The point defect Mg_Nb in NbC (niobium carbide) [Fm-3m] was studied in optB86b-vdW on r2SCAN geometries (remark: not checked against measurements), where its Mg impurity formation energy, referenced to bulk Mg and bulk Nb equals 1.83 eV.
The V_C–B complex in Ta2AlC [P6_3/mmc] (B with 6 Ta neighbors, incl. vacancy formation, μ_B from α-B, μ_C from elemental C) was studied in RPBE on rescaled r2SCAN geometries (remark: not checked against measurements), where its heat of solution without zero-point correction equals 0.14 eV.
Within RPBE on r2SCAN geometries, substitutional vanadium in Os (osmium) [P6_3/mmc] (remark: not checked against measurements) is found to have a heat of solution of V from bulk vanadium of -0.83 eV.
S at a vacancy trap site in W (tungsten) [Pm-3n] (lowest-energy W site, S with 8 W neighbours, energy includes creating the vacancy, S sourced from H2S with H2 released) was studied in RPBE on rescaled r2SCAN geometries (remark: not checked against measurements), where its heat of solution without zero-point correction equals 2.44 eV and its solution energy including r2SCAN zero-point energy equals 2.36 eV.
Within r²SCAN, Cd on Ir's site in IrAl [Pm-3m] (remark: not checked against measurements; the ideal crystal is unstable in this method) is found to have a Cd impurity formation energy, referenced to bulk Cd and bulk Ir of 3.35 eV.
Within optB86b-vdW on r2SCAN geometries, the point defect Be_Al in AuAl2 (purple plague) [Fm-3m] (Δμi ≤ 0 and vacancy E_f ≥ 0 as the only bounds on the rich limits, no limits from other compounds) (remark: not checked against measurements) is found to have a heat of solution of bulk beryllium at the Au-rich limit of 0.22 eV and a heat of solution of bulk beryllium at the Al-rich limit of 0.88 eV.
The point defect Nb_i in HfB2 (hafnium diboride) [P6/mmm] was studied in r²SCAN (remark: not checked against measurements; may not be converged with the cell's size; it pushes an atom of B off its site), where its heat of solution of Nb from bulk niobium equals 14.50 eV.
Within r²SCAN, an extra Rh atom in amorphous As2Se3 (charge +3, Fermi level at mid-gap, mean over cells' lowest sites) (remark: not checked against measurements; a learned potential made the glass; the guest binds to a flaw of the glass in some cells) is found to have an incorporation energy with respect to bulk Rh of 1.02 eV and a solution energy relative to a free Rh atom of -4.39 eV.
Within r²SCAN, Sc on Nb's site in Nb4N3 [I4/mmm] (the lowest of the inequivalent sites, rich limits set by the pure elements or spontaneous vacancies, ignoring other compounds) (remark: not checked against measurements) is found to have a heat of solution of bulk scandium at the Nb-rich limit of -1.82 eV and a heat of solution of bulk scandium at the N-rich limit of -3.45 eV.
A Zn substitutional on B in titanium diboride (TiB2) [P6/mmm] (chemical potentials bounded by the elemental phases or spontaneous vacancy formation, competing compounds not considered) was studied in RPBE on r2SCAN geometries (remark: not checked against measurements; may not be converged with the cell's size), where its heat of solution of bulk zinc at the Ti-rich limit equals 2.60 eV and its heat of solution of bulk zinc at the B-rich limit equals 4.16 eV.
an extra Ni atom in organosilicate glass (SiCOH) with one methyl group to three Si (in the 0 charge state, mean over the most stable site of each cell) was studied in r2SCAN+rVV10 on r2SCAN geometries (remark: not checked against measurements; the glass is a bond-switching model), where its incorporation energy with respect to bulk Ni equals 2.97 eV and its solution energy relative to a free Ni atom equals -1.88 eV.
Within HSE06 on r2SCAN geometries, interstitial Mo in amorphous ZrSiO4 (charge q = +3, EF − E_VBM = Eg/2, mean of the per-cell minimum-energy sites) (remark: not checked against measurements; a learned potential made the glass) is found to have a solution energy relative to a free Mo atom of -4.52 eV.
Within RPBE on r2SCAN geometries, the point defect Ru_Al in Al (aluminum) [Fm-3m] (remark: not checked against measurements) is found to have a heat of solution of Ru from bulk ruthenium of -1.54 eV.
Within RPBE on r2SCAN geometries, the point defect Si_Al in NbAl3 (niobium trialuminide) [I4/mmm] (lowest-energy inequivalent site, rich limits bounded by the elemental phases or spontaneous vacancy formation, competing compounds not considered) (remark: not checked against measurements) is found to have a heat of solution of bulk silicon at the Nb-rich limit of -0.31 eV and a heat of solution of bulk silicon at the Al-rich limit of 0.25 eV.
Interstitial Os in TiC [Fm-3m] was studied in r²SCAN (remark: not checked against measurements), where its heat of solution of Os from bulk osmium equals 8.94 eV.
Within HSE06 on r2SCAN geometries, an extra Ir atom in OSG (SiCOH) in which one quarter of the bridges are CH2 (charge q = -1, EF − E_VBM = Eg/2, mean of the per-cell minimum-energy sites) (remark: not checked against measurements; the glass is a bond-switching model) is found to have a solution energy relative to a free Ir atom of -2.20 eV.
Within RPBE on rescaled r2SCAN geometries, He trapped at a vacancy of Al in NiAl [Pm-3m] (He next to 7 Al and 7 Ni, one Ni atom moved from its own site to a site of Al, including the vacancy's formation, He taken from He gas, removed Al referred to the pure element) (remark: not checked against measurements) is found to have a heat of solution without zero-point correction of 3.99 eV and a solution energy including r2SCAN zero-point energy of 4.08 eV.
The point defect Rh_Os in OsAl [Pm-3m] (Δμi ≤ 0 and vacancy E_f ≥ 0 as the only bounds on the rich limits, no limits from other compounds) was studied in optB86b-vdW on r2SCAN geometries (remark: not checked against measurements), where its heat of solution of bulk rhodium at the Os-rich limit equals -1.38 eV and its heat of solution of bulk rhodium at the Al-rich limit equals -2.12 eV.
Within r²SCAN, the point defect Pd_Pt in PtAl2 (platinum dialuminide) [Fm-3m] (remark: not checked against measurements) is found to have a Pd impurity formation energy, referenced to bulk Pd and bulk Pt of 1.00 eV.
interstitial Ir in amorphous Y2Si2O7 (charge q = +1, EF − E_VBM = Eg/2, mean of the per-cell minimum-energy sites) was studied in r²SCAN (remark: not checked against measurements; a learned potential made the glass; the glass settled further in some cells), where its incorporation energy with respect to bulk Ir equals 3.40 eV and its solution energy relative to a free Ir atom equals -3.71 eV.
The point defect Ca_Mo in MoN (molybdenum mononitride) [Pnma] (Δμi ≤ 0 and vacancy E_f ≥ 0 as the only bounds on the rich limits, no limits from other compounds) was studied in r²SCAN (remark: not checked against measurements; the perfect host can distort, which makes this less sure), where its heat of solution of bulk calcium at the Mo-rich limit equals -0.07 eV and its heat of solution of bulk calcium at the N-rich limit equals -1.10 eV.
The point defect Zn_N in TaN (tantalum nitride) [P-6m2] was studied in optB86b-vdW on r2SCAN geometries (remark: not checked against measurements; may not be converged with the cell's size), where its heat of solution of zinc (references: bulk Zn, N2) equals 9.26 eV.
Within RPBE on r2SCAN geometries, the point defect Na_Nb in Nb (niobium) [Im-3m] (remark: not checked against measurements) is found to have a heat of solution of Na from bulk sodium of 2.95 eV.
Within r²SCAN, V on Si's site in NbSi2 [P6222] (remark: not checked against measurements) is found to have a V impurity formation energy, referenced to bulk V and bulk Si of 1.50 eV.